Simulation summary

Sn2GeO6 in P-421m, tetragonal; HSE; magnetic moment: 0.00 μB per atom